With DFT-HSE06, we obtain for PbHg<sub>2</sub>ZnTe<sub>4</sub> (P-4m2) a calculated smallest direct gap of 1.163 eV. With PET-OMAD-S (machine-learned potential), we obtain for TaSi<sub>5</sub>CGe<sub>5</sub> (P3m1) a shear modulus (Hill average) of 33.56 GPa, a Young's modulus (Hill average) of 88.91 GPa, an elastic constant C11 of 116.6 GPa, an elastic constant C12 of 46.39 GPa, an elastic constant C13 of 67.32 GPa and an elastic constant C33 of 204.2 GPa. Calculations on BeZn<sub>2</sub>Se<sub>2</sub>Te (P3m1) (+1.5% biaxial strain parallel to (10-10)) with DFT-HSE06 yield a mean electron effective mass of 0.16 electron masses. Calculations on Ga<sub>5</sub>N<sub>2</sub>Sb<sub>3</sub> (R3m) with DFT-PBEsol yield a volume of 21.2 Å³ per atom. Calculations on Mg<sub>3</sub>Cd<sub>4</sub>Se<sub>7</sub> (R3m) with PET-MAD-S 1.6 (machine-learned potential) yield a bulk modulus of 48 GPa. With N12, we obtain for KTlO (C2/m) (+1.6% axial strain along [100] at fixed cross-section) a hole mass (harmonic mean over directions) of 1.758 m_e. With DFT (LDA), we obtain for CoPd<sub>2</sub>Zn (P4mm) (+1.5% biaxial strain parallel to (001)) a volume of 12.8 Å³ per atom. Calculations on MgBi<sub>2</sub>O<sub>4</sub> (C2/m) (3 GPa) with DFT-r2SCAN yield a volume of 13.8 Å³ per atom. With PET-MAD-S 1.6 (machine-learned potential), we obtain for Pd<sub>6</sub>AuLi (P4/mmm) (remark: without LO-TO splitting) a highest zone-center phonon frequency of 361 cm⁻¹. With DFT-PBEsol, we obtain for Ti<sub>6</sub>W<sub>5</sub>Co (Immm) a volume of 15.0 Å³ per atom. Calculations on HfTiNb<sub>2</sub>Se<sub>2</sub>Te<sub>6</sub> (P1) with rVV10 yield a formation energy of -0.61 eV per atom. With rSCAN, we obtain for Rb2SiH6 (Fm-3m) (-1% biaxial strain in the (111) plane) a calculated band gap of 2.42 eV. With DFT-r2SCAN, we obtain for Ba<sub>2</sub>CoAgN<sub>2</sub> (Pmmm) a net magnetic moment of 0.00 μB per atom. Calculations on Cd<sub>2</sub>PbO<sub>4</sub> (Pbam) with SevenNet-l3i5 (machine-learned potential) yield a formation energy of -0.98 eV per atom. With DFT-r2SCAN, we obtain for Li2CdSiS2Se2 (Cc) (-1.5% biaxial strain in the (001) plane) a lattice constant a of 11.07 Å, a lattice constant b of 7.819 Å, a lattice constant c of 8.018 Å, a density of 3.603 g/cm³, a mean distance to the nearest neighbour of 2.285 Å and a shortest distance from Li to its first shell of neighbours of 2.354 Å. Calculations on MnNiZn2 (I4/mmm) (at 3 GPa) with vdW-DF yield a volume of 13.1 Å³ per atom.